Computed values

We ran DFT-r2SCAN on Sb3O4F (P21/c, No. 14) (temp. 300 K) and found that its a-axis phonon thermal conductivity κph is 1.5 W/mK, its lattice thermal conductivity along [010] is 1.2 W/mK and its lattice part of the thermal conductivity along c is 1.3 W/mK.

We ran r2SCAN+U and PBEsol+U on CeSF (P4/nmm, No. 129) and found that its wavenumber of the most intense infrared band is 181 cm-1, its highest infrared intensity among the vibrational modes is 1050 km/mol, its sum of IR intensities is 1540 km/mol and its max. polar LO freq. is 394 cm-1.